Computed values

[an optimally tuned hybrid (PBE-based, with a spin-orbit correction)] Rb2Li2GeO4 (space group P-1): calculated energy difference ΔEg between the smallest direct and fundamental band gaps using the optimally tuned (OT) hybrid = 0.07 eV
[r2SCAN+U] trigonal nickel silicate hydroxide (space group P31m, no. 157): heat of formation = -1.86 eV atom⁻¹